{"compound": "TiW4Si10", "space_group": "I4/mmm", "system": "Cr substituting for W (site 1 of 2), 12.5% Cr", "method": "DFT-PBEsol", "density of states within about 0.4 eV of the Fermi level [states/eV per atom]": 0.217}
{"compound": "Au₃Ba₂Ge", "space_group": "Pmm2", "system": "Pd(Au) (next to 3 Au), 4.17% Pd", "method": "DFT-HSE06", "density of states within about 0.4 eV of the Fermi level [states/eV per atom]": 0.393}
{"compound": "Hf₆C₅O (0 1 0)", "space_group": "C2/m", "system": "9.8 Å film", "method": "r²SCAN+D3(BJ)-ATM", "surface energy [J/m2]": 4.62}
{"compound": "In₂SiS₂Se", "space_group": "P1̄", "system": "sheet, 1 layer", "method": "rVV10", "electron affinity [eV]": 3.04}
{"compound": "HgAg₇Sc₂Y₂", "space_group": "P1", "method": "GAM", "remark": "doubtful: it includes the strain energy of another functional's geometry", "formation energy [eV/atom]": -0.01}
{"compound": "LaBaO₂I", "space_group": "I4mm", "method": "MACE-MPA-0 (machine-learned potential)", "elastic constant C44 [GPa]": 2.20, "Poisson's ratio (Hill average)": 0.347, "longitudinal speed of sound in a polycrystal [km/s]": 3.096, "transverse speed of sound in a polycrystal [km/s]": 1.500, "elastic Debye temperature [K]": 168.1}
{"compound": "ZrGeSSe₃", "space_group": "Cmc2₁", "system": "sheet, 1 layer", "method": "r²SCAN+D3(BJ)", "ionization potential [eV]": 5.39}
{"compound": "RuV₈ (1 0 1)", "space_group": "I4/mmm", "system": "8.4 Å film", "method": "DFT-PBEsol", "work function [eV]": 3.94}
{"compound": "Cu₂Ge₃O₈ (1 0 0)", "space_group": "C2/m", "system": "14.4 Å film", "method": "mBEEF", "remark": "not the ground state", "electron affinity [eV]": 5.85}
{"compound": "TiCaS₃", "space_group": "I4/mcm", "method": "DFT-r2SCAN", "formation energy [eV/atom]": -1.76}
{"compound": "Cu₂AuMg", "space_group": "P4/mmm", "system": "neutral Mg(Au), 32-atom cell, from the pure elements", "method": "AM05", "remark": "doubtful: it includes the strain energy of another functional's geometry", "formation energy [eV]": 0.87}
{"compound": "Au₃Sb₂", "space_group": "P2₁/c", "system": "neutral Sbᵢ, 30-atom cell, Sb-rich", "method": "PET-MAD-S 1.6 (machine-learned potential)", "remark": "doubtful: the cell, or its vacuum, may be too small for this result", "formation energy [eV]": 2.34}
{"compound": "SrO3", "space_group": "Aea2", "system": "(100) surface, 17.6 Å film", "method": "DFT-HSE06", "electron affinity [eV]": 0.80}
{"compound": "kermesite (Sb₂OS₂)", "space_group": "P1̄", "system": "sheet, 2 layers", "method": "rev-vdW-DF2", "theoretical smallest direct gap [eV]": 1.506}
{"compound": "WTaSi", "space_group": "P6̄2m", "method": "DFT-r2SCAN", "lattice constant a [Å]": 6.922, "lattice constant c [Å]": 3.318, "density [g/cm³]": 14.21, "mean distance to the nearest neighbour [Å]": 2.560, "mean distance from Si to its 6 nearest neighbours [Å]": 2.578}
{"compound": "MgCa₃S₃O", "space_group": "Amm2", "method": "mBJ", "electron effective mass [m_e]": 0.61}
{"compound": "VCsSe₂", "space_group": "C2/c", "method": "DFT-r2SCAN", "lattice constant a [Å]": 7.797, "lattice constant b [Å]": 12.90, "lattice constant c [Å]": 6.040, "density [g/cm³]": 4.055, "mean distance to the nearest neighbour [Å]": 2.748, "β of the conventional cell [°]": 112.8}
{"compound": "KHg2AlS4", "space_group": "I222", "system": "neutral K vacancy, 32-atom cell", "method": "DFT-PBEsol", "theoretical widest gap near the Fermi level [eV]": 1.491, "theoretical gap between filled and empty levels [eV]": 0.000}
{"compound": "Ga₄W", "space_group": "Im3̄m", "system": "Mn(W), 1 in 5", "method": "DFT-HSE06", "theoretical gap between filled and empty levels [eV]": 0.000}
{"compound": "FeAgF₄", "space_group": "Cmcm", "system": "Ru(Fe), 1 in 6", "method": "HSE12s", "remark": "not the ground state", "theoretical gap between filled and empty levels [eV]": 2.872, "net spin moment of the cell [μB]": 26, "largest spin moment on one atom [μB]": 4.340}
{"compound": "HfSn2GeO8", "space_group": "Immm", "method": "DFT-r2SCAN", "volume [Å³/atom]": 11.5}
{"compound": "AlCuNi₂ (1 0 0)", "space_group": "I4/mmm", "system": "9.3 Å film", "method": "DFT-HSE06", "theoretical band gap [eV]": 0.00}
{"compound": "Zn₃Au₃Ti", "space_group": "R3̄", "method": "MACE-MPA-0 (machine-learned potential)", "shear modulus (Hill average) [GPa]": 23.45, "Young's modulus (Hill average) [GPa]": 65.22, "elastic constant C11 [GPa]": 122.3, "elastic constant C12 [GPa]": 84.43, "elastic constant C13 [GPa]": 83.29, "elastic constant C33 [GPa]": 151.3}
{"compound": "AuCs₃O (101̄0)", "space_group": "P6₃/mmc", "system": "6.7 Å film", "method": "vdW-DF3-opt1", "electron affinity [eV]": 1.80}